First-principles data

## glassy O66.67Ge33.33, Mo-for-Ge substitution, mean over sites
HSE06 results
remark: this method missed its lab check; a learned potential made the glass
vertical trap level above the valence band edge for q = +2 → +1: 3.23 eV
vertical defect level below E_c, charge state +2 to +1: 2.00 eV
vertical trap level above the valence band edge for q = +1 → +2: 0.75 eV
vertical defect level below E_c, charge state +1 to +2: 4.48 eV
vertical trap level above the valence band edge for q = +1 → 0: 4.82 eV
vertical defect level below E_c, charge state +1 to 0: 0.40 eV

## amorphous Ge28As25Se26S21
r2SCAN+rVV10 results
remark: a learned potential made the glass
density ρ: 4.125 g/cm3
Young's modulus E: 26.495 GPa
mean coordination number (MCN): 2.793
average bond length: 2.385 Å
formation energy per atom (E_form): -0.122 eV per atom

## glassy ZrO2–La2O3–TiO2 (81.6 mol% ZrO2, 11.7 mol% La2O3, 6.7 mol% TiO2)
r2SCAN+rVV10 results
remark: a learned potential made the glass
optical dielectric constant: 4.55
static dielectric constant ε_0: 24.7

## glassy SiO2–MgO–Y2O3 (71.8 mol% SiO2, 25.6 mol% MgO, 2.6 mol% Y2O3)
r2SCAN results
remark: a learned potential made the glass
formation energy per atom (ΔE_f): -2.971 eV per atom